r²SCAN run on thortveitite-type scandium disilicate, biaxial ε∥ = +2.4%, (001) plane finished: energy relative to the unstrained cell = 9.963 meV/atom, mean in-plane stress, positive in tension = 5.673 GPa